{"compound": "ordered Ta₀.₅Nb₀.₅Pd₃", "space_group": "P6̄m2, No. 187", "method": "LDA", "density of states within about 0.4 eV of the Fermi level [states/eV per atom]": 0.503}
{"compound": "HfVS2Se2", "system": "In substituting for V in a sheet, 1 in 6", "method": "HSE06", "work function [eV]": 6.4}